DFT results

formula; space group; functional; result
Ca3Rh4Al12; P63/mmc; r2SCAN; "elastic shear modulus 76.0 GPa; Young's modulus (Y) 187 GPa; Poisson ratio 0.23; D_calc 4.44 g cm⁻³; B 114 GPa; elastic anisotropy (universal index) 0.06"
La3Cu2In7; R-3m; r2SCAN; "interband imaginary permittivity ε″ at 0.5 eV 40; interband imaginary permittivity ε″ at 0.75 eV 37; interband imaginary permittivity ε″ at 1 eV 41; interband imaginary permittivity ε″ at 1.25 eV 43; interband imaginary permittivity ε″ at 1.5 eV 37; interband imaginary permittivity ε″ at 2 eV 27"